SrSnO₃ (strontium tin oxide) (space group Imma, no. 74), (100) biaxial strain, ε = -2%
functional: r2SCAN meta-GGA
strong-absorption onset (α = 10 μm⁻¹): 4.373 eV
R(589 nm): 10.98 %
refractive index n (λ = 589 nm): 1.992
k at 589 nm: 0.000
refractive index n (λ = 193 nm): 2.274
k at 193 nm: 0.291

ScBiO₄ (scandium bismuth oxide) (space group Cmmm, no. 65), (010) biaxial strain, ε = -0.5%
functional: r2SCAN meta-GGA
strong-absorption onset (α = 10 μm⁻¹): 2.687 eV
R(589 nm): 18.88 %
refractive index n (λ = 589 nm): 2.503
k at 589 nm: 0.265
refractive index n (λ = 193 nm): 2.727
k at 193 nm: 1.365

SnGeO₄ (space group I-4, no. 82)
functional: GW (G₀W₀@HSE06)
strong-absorption onset (α = 10 μm⁻¹): 6.692 eV
R(589 nm): 4.616 %
refractive index n (λ = 589 nm): 1.547
k at 589 nm: 0.000
refractive index n (λ = 193 nm): 1.883
k at 193 nm: 0.013

Rb₂InBiCl₆ (rubidium indium bismuth chloride) (space group Fm-3m, no. 225)
functional: M06-2X
strong-absorption onset (α = 10 μm⁻¹): 3.963 eV
R(589 nm): 9.792 %
refractive index n (λ = 589 nm): 1.911
k at 589 nm: 0.000
refractive index n (λ = 193 nm): 1.046
k at 193 nm: 0.495

8H-SiC (space group P6₃mc, no. 186), shear strain of +1.8% between the [11-20] and [1-100] directions
functional: evGW0@r²SCAN
strong-absorption onset (α = 10 μm⁻¹): 5.621 eV
R(589 nm): 19.07 %
refractive index n (λ = 589 nm): 2.550
k at 589 nm: 0.000
refractive index n (λ = 193 nm): 3.724
k at 193 nm: 0.579
lab value: unstrained SiC (α, P63mc): refractive index = 2.68

SrTa₂O₆ (strontium tantalum oxide) (space group P4/mmm, no. 123), (001) in-plane biaxial strain of +2%, no out-of-plane cell relaxation
functional: HSE06 hybrid DFT
strong-absorption onset (α = 10 μm⁻¹): 4.661 eV
R(589 nm): 12.33 %
refractive index n (λ = 589 nm): 2.083
k at 589 nm: 0.000
refractive index n (λ = 193 nm): 2.179
k at 193 nm: 1.054

Ge₂Bi₂S₅ (space group P-3m1, no. 164), (0001) biaxial strain, ε = -1.2%
functional: rev-vdW-DF2
strong-absorption onset (α = 10 μm⁻¹): 1.433 eV
R(589 nm): 55.49 %
refractive index n (λ = 589 nm): 5.914
k at 589 nm: 2.311
refractive index n (λ = 193 nm): 0.881
k at 193 nm: 1.576

Pb₃MgS₂SeTe (space group I4mm, no. 107), -0.8% [110] uniaxial strain
functional: r2SCAN meta-GGA
strong-absorption onset (α = 10 μm⁻¹): 1.777 eV
R(589 nm): 42.54 %
refractive index n (λ = 589 nm): 4.492
k at 589 nm: 1.053
refractive index n (λ = 193 nm): 1.315
k at 193 nm: 1.918

CuGaO2 (space group Pna21), -1.6% uniaxial strain along [001]
functional: mBEEF
strong-absorption onset (α = 10 μm⁻¹): 2.378 eV
R(589 nm): 15.70 %
refractive index n (λ = 589 nm): 2.226
k at 589 nm: 0.394
refractive index n (λ = 193 nm): 1.889
k at 193 nm: 0.691

ScBiSn₂Se₂S₃ (space group Cm, no. 8)
functional: DFT (PBEsol)
strong-absorption onset (α = 10 μm⁻¹): 1.056 eV
R(589 nm): 48.86 %
refractive index n (λ = 589 nm): 4.376
k at 589 nm: 2.308
refractive index n (λ = 193 nm): 1.016
k at 193 nm: 1.769

wurtzite GaAs (space group P63mc), +5.4% shear strain between [0001] and [1-100]
functional: DFT (PBEsol)
strong-absorption onset (α = 10 μm⁻¹): 1.928 eV
R(589 nm): 40.47 %
refractive index n (λ = 589 nm): 4.374
k at 589 nm: 0.715
refractive index n (λ = 193 nm): 1.004
k at 193 nm: 2.539
lab value: unstrained GaAs (F-43m): refractive index = 3.4 (at 1360 nm)

Zn₂PN₃ (space group Cmce, no. 64)
functional: DFT (PBEsol)
strong-absorption onset (α = 10 μm⁻¹): 3.390 eV
R(589 nm): 22.16 %
refractive index n (λ = 589 nm): 2.778
k at 589 nm: 0.042
refractive index n (λ = 193 nm): 2.756
k at 193 nm: 1.465

alpha-PbO2-type SnO₂, (100) biaxial strain, ε = -4.5%
functional: DSH
strong-absorption onset (α = 10 μm⁻¹): 5.905 eV
R(589 nm): 9.037 %
refractive index n (λ = 589 nm): 1.860
k at 589 nm: 0.000
refractive index n (λ = 193 nm): 2.123
k at 193 nm: 0.229
lab value: unstrained SnO2 (tetragonal, P42/mnm): refractive index = 1.996 (at 589 nm)

wurtzite-derived Mg₂PN₃, -0.75% [001] uniaxial strain
functional: DFT (PBEsol)
strong-absorption onset (α = 10 μm⁻¹): 4.931 eV
R(589 nm): 13.61 %
refractive index n (λ = 589 nm): 2.169
k at 589 nm: 0.000
refractive index n (λ = 193 nm): 2.602
k at 193 nm: 0.931

KAlSe₂ (potassium aluminum selenide) (space group I4/mcm, no. 140), (001) biaxial strain, ε = +2.4%
functional: HLE17
strong-absorption onset (α = 10 μm⁻¹): 4.509 eV
R(589 nm): 12.85 %
refractive index n (λ = 589 nm): 2.117
k at 589 nm: 0.000
refractive index n (λ = 193 nm): 2.493
k at 193 nm: 1.669

B6NP5 (space group Pmm2)
functional: TASK
strong-absorption onset (α = 10 μm⁻¹): 3.854 eV
R(589 nm): 25.25 %
refractive index n (λ = 589 nm): 3.020
k at 589 nm: 0.026
refractive index n (λ = 193 nm): 4.394
k at 193 nm: 1.871

Ga₇P₂As₃Sb₂ (space group Cm, no. 8), under 2 GPa pressure
functional: r²SCAN-L
strong-absorption onset (α = 10 μm⁻¹): 2.023 eV
R(589 nm): 40.64 %
refractive index n (λ = 589 nm): 4.427
k at 589 nm: 0.616
refractive index n (λ = 193 nm): 1.089
k at 193 nm: 2.604

BaCaO₂ (barium calcium oxide) (space group P4/nmm, no. 129)
functional: HSE06 hybrid DFT
strong-absorption onset (α = 10 μm⁻¹): 5.532 eV
R(589 nm): 9.805 %
refractive index n (λ = 589 nm): 1.912
k at 589 nm: 0.000
refractive index n (λ = 193 nm): 2.502
k at 193 nm: 0.592

HgZn₅Se₃Te₃ (space group P3m1, no. 156)
functional: HSE12
strong-absorption onset (α = 10 μm⁻¹): 3.399 eV
R(589 nm): 22.67 %
refractive index n (λ = 589 nm): 2.802
k at 589 nm: 0.193
refractive index n (λ = 193 nm): 2.412
k at 193 nm: 1.972

ZnAg₂SiO₄ (space group I-4, no. 82)
functional: HSE06 hybrid DFT
strong-absorption onset (α = 10 μm⁻¹): 4.772 eV
R(589 nm): 10.10 %
refractive index n (λ = 589 nm): 1.932
k at 589 nm: 0.000
refractive index n (λ = 193 nm): 2.047
k at 193 nm: 0.364

InGaCl6 (space group C2)
functional: rev-vdW-DF2
strong-absorption onset (α = 10 μm⁻¹): 3.939 eV
R(589 nm): 12.38 %
refractive index n (λ = 589 nm): 2.086
k at 589 nm: 0.000
refractive index n (λ = 193 nm): 2.351
k at 193 nm: 0.486

NiKO₆I (space group P312, no. 149), +1.2% [0001] uniaxial strain
functional: DFT (PBEsol)
strong-absorption onset (α = 10 μm⁻¹): 1.530 eV
R(589 nm): 23.56 %
refractive index n (λ = 589 nm): 2.535
k at 589 nm: 0.877
refractive index n (λ = 193 nm): 1.261
k at 193 nm: 0.164

AuZnI₃ (gold zinc iodide) (space group C2/m, no. 12)
functional: HSEsol
remark: doubtful: the cell's symmetry or starting geometry may have kept it from a lower structure
strong-absorption onset (α = 10 μm⁻¹): 2.474 eV
R(589 nm): 20.26 %
refractive index n (λ = 589 nm): 2.620
k at 589 nm: 0.195
refractive index n (λ = 193 nm): 2.354
k at 193 nm: 1.349

cubic perovskite YbKF₃ (space group Pm-3m, no. 221)
functional: r2SCAN meta-GGA
strong-absorption onset (α = 10 μm⁻¹): 8.524 eV
R(589 nm): 3.246 %
refractive index n (λ = 589 nm): 1.440
k at 589 nm: 0.000
refractive index n (λ = 193 nm): 1.531
k at 193 nm: 0.000

LiHSe (space group Cc, no. 9)
functional: B3PW91
strong-absorption onset (α = 10 μm⁻¹): 5.438 eV
R(589 nm): 10.31 %
refractive index n (λ = 589 nm): 1.946
k at 589 nm: 0.000
refractive index n (λ = 193 nm): 2.765
k at 193 nm: 0.449

ScCuO₃ (scandium copper oxide) (space group Pbcm, no. 57), at the lattice parameters of YCuO₃
functional: DFT (PBEsol)
strong-absorption onset (α = 10 μm⁻¹): 1.344 eV
R(589 nm): 37.49 %
refractive index n (λ = 589 nm): 2.449
k at 589 nm: 1.943
refractive index n (λ = 193 nm): 1.779
k at 193 nm: 1.866

AgAlGeS4 (space group I-4), +2% uniaxial strain along [001], other dimensions held
functional: DFT (PBEsol)
strong-absorption onset (α = 10 μm⁻¹): 2.411 eV
R(589 nm): 25.87 %
refractive index n (λ = 589 nm): 3.070
k at 589 nm: 0.021
refractive index n (λ = 193 nm): 2.188
k at 193 nm: 1.738

Li₇TaO₆ (lithium tantalum oxide) (space group R3, no. 146), shear strain of +0.75% between the [0001] and [11-20] directions
functional: DSH
strong-absorption onset (α = 10 μm⁻¹): 8.031 eV
R(589 nm): 6.828 %
refractive index n (λ = 589 nm): 1.708
k at 589 nm: 0.000
refractive index n (λ = 193 nm): 1.944
k at 193 nm: 0.000

beta-PbO (space group Pbcm, no. 57), +2% strain along the [010] axis, no transverse cell relaxation
functional: DD-RSH-CAM
strong-absorption onset (α = 10 μm⁻¹): 3.877 eV
R(589 nm): 17.99 %
refractive index n (λ = 589 nm): 2.473
k at 589 nm: 0.000
refractive index n (λ = 193 nm): 2.006
k at 193 nm: 1.708
lab value: unstrained PbO (massicot, Pbcm): refractive index = 2.51 (at 589 nm)

Ta₂ScLuN₄O₂ (space group Fmm2, no. 42)
functional: LC-ωPBE
strong-absorption onset (α = 10 μm⁻¹): 7.020 eV
R(589 nm): 15.61 %
refractive index n (λ = 589 nm): 2.307
k at 589 nm: 0.000
refractive index n (λ = 193 nm): 2.813
k at 193 nm: 0.000

AgScF₄ (silver scandium fluoride) (space group P4/mmm, no. 123)
functional: HSE06 hybrid DFT
strong-absorption onset (α = 10 μm⁻¹): 6.391 eV
R(589 nm): 4.816 %
refractive index n (λ = 589 nm): 1.562
k at 589 nm: 0.000
refractive index n (λ = 193 nm): 1.849
k at 193 nm: 0.165

Cs2Zn2AsP (space group P-6m2)
functional: TASK
strong-absorption onset (α = 10 μm⁻¹): 2.373 eV
R(589 nm): 24.30 %
refractive index n (λ = 589 nm): 2.924
k at 589 nm: 0.229
refractive index n (λ = 193 nm): 1.632
k at 193 nm: 1.510